Calculated properties

trigonal Al$_{3}$As$_{2}$Sb in P3m1 ([1$\bar{1}$00] axis strained by +1.5%, remaining dimensions unchanged) was studied in SevenNet-l3i5 (machine-learned potential), where its energy relative to the unstrained cell equals 1.662 meV/atom and its uniaxial stress, positive in tension equals 1.367 GPa.
tetragonal LaB$_{2}$C$_{2}$ in P4/mbm (+1.5% strain applied along the [110] axis) was studied in PET-OMAD-S (machine-learned potential), where its energy relative to the unstrained cell equals 3.713 meV/atom and its uniaxial stress, positive in tension equals 6.317 GPa.
monoclinic CuSnZn$_{2}$O$_{4}$ in C2/m ((001)-plane biaxial strain: +1.5%, cell clamped out of plane) was studied in PET-OMat-S (machine-learned potential), where its energy relative to the unstrained cell equals 3.159 meV/atom and its mean in-plane stress, positive in tension equals 2.421 GPa.
Within PET-MAD-S 1.6 (machine-learned potential), Hf6C5 in C2/m (+2.4% biaxial strain in the (001) plane, other dimensions held) is found to have an energy relative to the unstrained cell of 21.01 meV/atom and a mean in-plane stress, positive in tension of 9.800 GPa.
Within DFT-PBE, Y2ScInN4 in C2/m (-1% biaxial strain in the (100) plane) is found to have an energy relative to the unstrained cell of 3.334 meV/atom and a mean in-plane stress, positive in tension of -3.886 GPa.
β-quartz SiO$_{2}$ ([1$\bar{1}$00] axis strained by +1.5%, remaining dimensions unchanged) was studied in PET-OMAD-S (machine-learned potential), where its energy relative to the unstrained cell equals 1.856 meV/atom and its uniaxial stress, positive in tension equals 2.855 GPa.
Within rigid-ion Morse (force field), ScZnAlO4 in R3m (-3% biaxial strain in the (0001) plane) is found to have an energy relative to the unstrained cell of 19.80 meV/atom and a mean in-plane stress, positive in tension of -10.46 GPa.
Within GFN1-xTB (tight binding), monoclinic Sn$_{3}$Si$_{5}$ in C2/c (-2.4% strain applied along the [100] axis) is found to have an energy relative to the unstrained cell of 4.289 meV/atom and a uniaxial stress, positive in tension of -2.244 GPa.
Within PET-OMAD-S (machine-learned potential), monoclinic HfWO$_{5}$ in Pm (+2.4% strain applied along the [001] axis) is found to have an energy relative to the unstrained cell of 1.739 meV/atom and a uniaxial stress, positive in tension of 1.746 GPa.
Within PET-OMat-S (machine-learned potential), trigonal YScInN$_{3}$ in P3m1 (strained +2.4% in shear between [11$\bar{2}$0] and [0001]) is found to have an energy relative to the unstrained cell of 1.781 meV/atom and a shear stress of 1.818 GPa.
Within DFT-PBEsol, tetragonal Rb$_{4}$KNaAu$_{2}$O$_{2}$ in P4/mmm (-1.5% biaxial strain parallel to (001)) is found to have an energy relative to the unstrained cell of 2.182 meV/atom and a mean in-plane stress, positive in tension of -0.733 GPa.
Within CHGNet 0.3.0 (machine-learned potential), alpha-NiS in P63/mmc (+3.6% shear strain between [11-20] and [1-100]) is found to have an energy relative to the unstrained cell of -1.284 meV/atom and a shear stress of -0.353 GPa.